| Crystal | Space group | Method | Calculated bandgap energy [eV] |
|---|---|---|---|
| Cd4Zn4Se7Te | Pmm2, No. 25 | N12-SX | 1.63 |